Simulation summary

a collision-limit estimate on ωB97M-V//PBE0-D3(BJ) gives the gas-phase reaction [LaBr3]2 → 2 LaBr3 (remark: not checked against measurements) a log10 of an upper bound on the high-pressure rate constant in s⁻¹ at 200 °C of -3.3, a log10 of an upper bound on the high-pressure rate constant in s⁻¹ at 300 °C of 0.6 and a log10 of an upper bound on the high-pressure rate constant in s⁻¹ at 400 °C of 3.3. a collision-limit estimate on PBE0-D3(BJ) gives the gas-phase reaction Co(tfac)3 → Co(tfac)2 + tfac (tfac: trifluoroacetylacetonato) (remark: not checked against measurements; the functionals disagree widely) a log10 of an upper bound on the high-pressure rate constant in s⁻¹ at 200 °C of 5.4, a log10 of an upper bound on the high-pressure rate constant in s⁻¹ at 300 °C of 8.5 and a log10 of an upper bound on the high-pressure rate constant in s⁻¹ at 400 °C of 10.7. a collision-limit estimate on ωB97M-V//PBE0-D3(BJ) gives the gas-phase reaction GaMe2(iPr) → GaMe2 + iPr (remark: not checked against measurements) a log10 of an upper bound on the high-pressure rate constant in s⁻¹ at 200 °C of -11.4, a log10 of an upper bound on the high-pressure rate constant in s⁻¹ at 300 °C of -6.1 and a log10 of an upper bound on the high-pressure rate constant in s⁻¹ at 400 °C of -2.4. a collision-limit estimate on ωB97M-V//PBE0-D3(BJ) gives the gas-phase reaction Ru(guan)3 → Ru(guan)2 + guan (guan: N,N'-diisopropyl-2-dimethylamidoguanidinato) (remark: not checked against measurements) a log10 of an upper bound on the high-pressure rate constant in s⁻¹ at 200 °C of -6.7, a log10 of an upper bound on the high-pressure rate constant in s⁻¹ at 300 °C of -1.5 and a log10 of an upper bound on the high-pressure rate constant in s⁻¹ at 400 °C of 2.0. a collision-limit estimate on r²SCAN-D4//PBE0-D3(BJ) predicts that the gas-phase reaction SiMe2(NH2)2 → SiMe(NH2)2 + Me (remark: not checked against measurements) has a log10 of an upper bound on the high-pressure rate constant in s⁻¹ at 200 °C of -20.3, a log10 of an upper bound on the high-pressure rate constant in s⁻¹ at 300 °C of -13.4 and a log10 of an upper bound on the high-pressure rate constant in s⁻¹ at 400 °C of -8.6. a collision-limit estimate on ωB97M(2)//PBE0-D3(BJ) gives the gas-phase reaction SiCl3(NHiPr) → SiCl3 + NHiPr (remark: not checked against measurements) a log10 of an upper bound on the high-pressure rate constant in s⁻¹ at 200 °C of -29.6, a log10 of an upper bound on the high-pressure rate constant in s⁻¹ at 300 °C of -20.9 and a log10 of an upper bound on the high-pressure rate constant in s⁻¹ at 400 °C of -14.8. a collision-limit estimate on CCSD(T)//PBE0-D3(BJ) gives the gas-phase reaction Ti(SiH3)Cl3 → Ti(SiH3)Cl2 + Cl (remark: not checked against measurements) a log10 of an upper bound on the high-pressure rate constant in s⁻¹ at 200 °C of -28.7, a log10 of an upper bound on the high-pressure rate constant in s⁻¹ at 300 °C of -20.6 and a log10 of an upper bound on the high-pressure rate constant in s⁻¹ at 400 °C of -14.9. a collision-limit estimate on CCSD(T)//PBE0-D3(BJ) gives the gas-phase reaction AlMe3(PMe3) → AlMe3 + PMe3 (remark: not checked against measurements) a log10 of an upper bound on the high-pressure rate constant in s⁻¹ at 200 °C of 8.6, a log10 of an upper bound on the high-pressure rate constant in s⁻¹ at 300 °C of 10.2 and a log10 of an upper bound on the high-pressure rate constant in s⁻¹ at 400 °C of 11.3. a collision-limit estimate on ωB97M-V//PBE0-D3(BJ) predicts that the gas-phase reaction Hf(MeCp)(OiPr)3 → Hf(MeCp)(OiPr)2 + OiPr (remark: not checked against measurements) has a log10 of an upper bound on the high-pressure rate constant in s⁻¹ at 200 °C of -32.6, a log10 of an upper bound on the high-pressure rate constant in s⁻¹ at 300 °C of -23.4 and a log10 of an upper bound on the high-pressure rate constant in s⁻¹ at 400 °C of -16.9. a collision-limit estimate on r²SCAN-D4//PBE0-D3(BJ) gives the gas-phase reaction B(OtBu)3 → B(OtBu)2 + OtBu (remark: not checked against measurements) a log10 of an upper bound on the high-pressure rate constant in s⁻¹ at 200 °C of -35.8, a log10 of an upper bound on the high-pressure rate constant in s⁻¹ at 300 °C of -25.8 and a log10 of an upper bound on the high-pressure rate constant in s⁻¹ at 400 °C of -18.8. a collision-limit estimate on r²SCAN-D4//PBE0-D3(BJ) gives the gas-phase reaction WO2F2 → WOF2 + O (remark: not checked against measurements) a log10 of an upper bound on the high-pressure rate constant in s⁻¹ at 200 °C of -60.6, a log10 of an upper bound on the high-pressure rate constant in s⁻¹ at 300 °C of -46.9 and a log10 of an upper bound on the high-pressure rate constant in s⁻¹ at 400 °C of -37.3. a collision-limit estimate on PBE0-D3(BJ) predicts that the gas-phase reaction TiCpMe3 → TiCpMe2 + Me (remark: not checked against measurements) has a log10 of an upper bound on the high-pressure rate constant in s⁻¹ at 200 °C of -6.7, a log10 of an upper bound on the high-pressure rate constant in s⁻¹ at 300 °C of -2.5 and a log10 of an upper bound on the high-pressure rate constant in s⁻¹ at 400 °C of 0.5. a collision-limit estimate on CCSD(T)//PBE0-D3(BJ) predicts that the gas-phase reaction TiF3 → TiF2 + F (remark: not checked against measurements) has a log10 of an upper bound on the high-pressure rate constant in s⁻¹ at 200 °C of -51.7, a log10 of an upper bound on the high-pressure rate constant in s⁻¹ at 300 °C of -39.7 and a log10 of an upper bound on the high-pressure rate constant in s⁻¹ at 400 °C of -31.3. a collision-limit estimate on ωB97M(2)//PBE0-D3(BJ) gives the gas-phase reaction Si(NHMe)(OMe)3 → Si(OMe)3 + NHMe (remark: not checked against measurements) a log10 of an upper bound on the high-pressure rate constant in s⁻¹ at 200 °C of -31.2, a log10 of an upper bound on the high-pressure rate constant in s⁻¹ at 300 °C of -22.4 and a log10 of an upper bound on the high-pressure rate constant in s⁻¹ at 400 °C of -16.2. a collision-limit estimate on ωB97M-V//PBE0-D3(BJ) predicts that the gas-phase reaction Pd(allyl)2 → Pd(allyl) + allyl (remark: not checked against measurements; unsure, as CCSD(T) disagrees) has a log10 of an upper bound on the high-pressure rate constant in s⁻¹ at 200 °C of -10.7, a log10 of an upper bound on the high-pressure rate constant in s⁻¹ at 300 °C of -5.3 and a log10 of an upper bound on the high-pressure rate constant in s⁻¹ at 400 °C of -1.5. a collision-limit estimate on ωB97M(2)//PBE0-D3(BJ) gives the gas-phase reaction BMe2(Me-amd) → BMe(Me-amd) + Me (Me-amd: N,N'-dimethylacetamidinato) (remark: not checked against measurements) a log10 of an upper bound on the high-pressure rate constant in s⁻¹ at 200 °C of -19.1, a log10 of an upper bound on the high-pressure rate constant in s⁻¹ at 300 °C of -12.5 and a log10 of an upper bound on the high-pressure rate constant in s⁻¹ at 400 °C of -7.8.